Crystal  System  Functional  Remark  Nearest-neighbor C–As distance [Å]  C–As stretching force constant for the nearest As atom [eV/Å²]  C–As distance (2nd to 4th nearest As atoms) [Å]  Radial force constant k$_r$ between C and each of the 2nd to 4th closest neighbouring As atoms [eV/Å²]
zinc-blende GaAs  C at the Ga position, neutral charge state with 1 unpaired electron  HSE06  from a small supercell, whose images affect the defect strongly  2.14  4.2  2.14  2.8